Calculated properties

* (110) surface of silicon with every outermost atom terminated by a single hydrogen atom, etch step (*Si)(*SiH)2Si• + IF5(g) → (*Si)(*SiH)2SiF + IF4(g) (the dangling bond taking F from IF5), lateral cell size: 1.25 nm²: r²SCAN+rVV10 (remark: its k-points omit Γ, so the gap may be too wide) lowest unoccupied level of the slab (after the step, with any gaseous product gone, relative to vacuum) -3.37 eV